compound & case & theory & remark & initial-state ΔBE(Zn 1s) vs. the Zn mean in the defect-free film [eV] & change in the atom's initial-state Zn 1s binding energy on introducing the defect [eV] \\
\hline
a-InGaZnO$_4$ model prepared by cooling at 270 K/ps & Zn atom (bonded to 4 O; 2.44 Å from the defect) at interstitial H (charge -1; as a hydroxyl; nearest metals Zn at 2.4 Å, Zn at 2.4 Å, In at 2.5 Å, Ga at 2.6 Å and In at 2.6 Å) & r2SCAN & not checked against measurements; a learned potential made the glass; metals trap two of the electrons, and in HSE06 such forms are almost never as stable as charge +1; without the cell's charged background, about 0.2 eV higher per unit of positive charge; with the core hole its sign may differ & 0.38 & 0.34 \\